First-principles data

r2SCAN+U gives cubic sodium iron indium fluoride (NaFeIn₂F₆) in Fm-3m an energy above hull of 122 meV/atom and a density of 4.65 g/cm³.